| Formula | System | Functional | B-Cl distance (breaking bond) [Å] | Mayer bond order of the scissile boron–chlorine bond | Breaking H–H bond length [Å] | MBO of the breaking H–H bond | r(B–H) for the bond being formed [Å] | MBO(B···H) for the bond being formed |
|---|---|---|---|---|---|---|---|---|
| transition state for conversion of BHCl2 and H2 into BH2Cl and HCl by homogeneous vapor-phase protonolysis | singlet PES | ωB97X-D3(BJ) | 2.10 | 0.66 | 1.11 | 0.29 | 1.28 | 0.63 |